DFT results

* AgAlAu2 (Imm2, #44): r2SCAN meta-GGA d_NN(Au–Al) 2.64 Å, d_NN(Ag–Al) 2.78 Å
* IrMgNbRh (F-43m, #216): r2SCAN meta-GGA average Bader volume per Mg atom 4.9 Å³, average Bader volume per Nb atom 12.9 Å³, average Bader volume per Rh atom 19.9 Å³, average Bader volume per Ir atom 24.0 Å³
* As5HSr8 (I-4, #82): r2SCAN+rVV10 shifted to the HSE06 gap n(E ⊥ c) at 589 nm 3.23, n_c(589 nm) 3.37
* LaMg2InSn (I4mm): r2SCAN meta-GGA optical dielectric constant (real part, 633 nm) 0.27, dielectric loss factor ε″ at 633 nm wavelength 20
* Cu3Cr8SnS16 (R3m): r2SCAN meta-GGA d_NN(Cu–S) 2.27 Å, d_NN(Cr–S) 2.35 Å, d_NN(Sn–S) 2.41 Å
* CsMoO6Ta (Imma, #74): HSE06 hybrid DFT calculated direct gap E_g^dir 3.51 eV, calculated band gap including spin-orbit coupling 3.45 eV, calculated smallest same-k valence-to-conduction gap with SOC 3.50 eV
* B4CuSc (Pbam, #55): r2SCAN meta-GGA abs(C_Q) for Cu 8.23 MHz, highest NQR transition frequency for Cu 4.12 MHz
* FrI2Rb (R-3m, #166): r2SCAN shifted to the HSE06 gap with spin–orbit coupling n(E ⊥ c) at 589 nm 1.75, n_c(589 nm) 1.76